1. 4H-SiC (space group P63mc), Ag on Si's site, 4H polytype, charge -2, spin 1/2, on the hexagonal site of Si, about C1 symmetry, nucleus: Si with 4 C at 1.81 to 1.90 Å, 1.81 Å from the atom with the most spin, mean of 2 alike: HSE06 (remark: the isotropic part lacks core polarization) principal ²⁹Si hyperfine value (smallest in size) 16.2 MHz, principal ²⁹Si hyperfine value (middle in size) 16.4 MHz, principal ²⁹Si hyperfine value (largest in size) 16.9 MHz